Computed values

formula, symmetry, case, functional, remark, surface energy [J/m²]
Hf₂Ni₄ZnAl(101̄0) surface, "P3̄m1, No. 164", d_slab = 10.5 Å, HSE03, doubtful: it includes the strain energy of another functional's geometry, 2.4
CdCo₂F₆(101̄0) surface, "P3̄1m, No. 162", d_slab = 4.5 Å, r²SCAN+rVV10, doubtful: it includes the strain energy of another functional's geometry, 1.0
MgCd₂STe₂(112̄0) surface, "P3m1, No. 156", d_slab = 4.4 Å, DFT (PBEsol), -, 0.3
LaNiCuSi2, P4/nmm, "(100) surface, 4.1 Å film", r²SCAN+rVV10, -, 1.6
LiTlZnSe₂(110) surface, "C2/m, No. 12", d_slab = 11.6 Å, MACE-MPA-0 (machine-learned potential), -, 0.4
K₄InBr₅(001) surface, "I4/m, No. 87", d_slab = 6.5 Å, r²SCAN+D4, -, 0.1
InNbO4, C2/m, "(001) surface, 13.3 Å film", r²SCAN+rVV10, doubtful: it includes the strain energy of another functional's geometry, 1.1
MgLaNi2Ga2, P-3m1, "(11-20) surface, 8.4 Å film", HSE12s, doubtful: it includes the strain energy of another functional's geometry, 1.3
Ag2Al, C2/c, "(100) surface, 3.5 Å film", DFT (r2SCAN), -, 1.1
Cd₄S₃Te(112̄0) surface, "R3m, No. 160", d_slab = 8.5 Å, MACE-MPA-0 (machine-learned potential), -, 0.2
Sc₃Pd₂(100) surface, "P4/mbm, No. 127", d_slab = 10.9 Å, DFT (PBEsol), -, 1.6
Pb4S3Se, P21/m, "(010) surface, 8.4 Å film", hybrid DFT (HSE06), -, 0.2
monoclinic caesium tin chloride(001) surface, -, d_slab = 23.0 Å, DFT (r2SCAN), doubtful: it includes the strain energy of another functional's geometry, 0.1
Pd₅Sn(100) surface, "C2/m, No. 12", d_slab = 12.4 Å, rev-vdW-DF2, doubtful: it includes the strain energy of another functional's geometry, 1.7
Mg₂Cd₂S₃Te(112̄0) surface, "R3m, No. 160", d_slab = 6.3 Å, r²SCAN+rVV10, doubtful: it includes the strain energy of another functional's geometry, 0.6
Ir2CoAl, P3m1, "(11-20) surface, 4.1 Å film", DFT (PBEsol), -, 2.7